First-principles data

hexagonal FrLaO$_{2}$ in No. 194 (cell parameters taken from FrYO$_{2}$) was studied in SG4, where its calculated band-gap energy equals 2.68 eV. Within HSE06, cubic YCu$_{2}$Sn in No. 225 is found to have a calculated band-gap energy of 0.00 eV. layered LiCrO$_{2}$ in No. 166 was studied in PBEsol, where its calculated band-gap energy equals 0.86 eV. Within LDA, cubic YRhTe in No. 216 ((111) biaxial strain, ε = -2.4%) is found to have an E$_{strain}$ of 16.11 meV/atom and a ⟨σ$_{∥}$⟩ (tension positive) of -4.886 GPa. tetragonal Au$_{4}$In$_{3}$ in No. 139 was studied in PET-OMat-S (machine-learned potential) (remark: without LO-TO splitting), where its highest phonon wavenumber at q = 0 (without LO–TO splitting) equals 171 cm⁻¹. CdPbSSe in P3m1 was studied in HSE06, where its conduction-band effective mass equals 0.74 m_0. Within PBEsol, orthorhombic PtAsS in No. 31 is found to have a ρ(300 K) of 47.9 μΩ cm. trigonal Zr$_{3}$PtSe$_{8}$ in No. 164 was studied in BEEF-vdW, where its calculated band-gap energy equals 0.47 eV.